{"compound": "FeNb₂S₆", "space_group": "Cm", "system": "uniaxial strain ∥ [010]: +1.6%", "method": "r²SCAN+D3(BJ)", "volume [Å³/atom]": 18}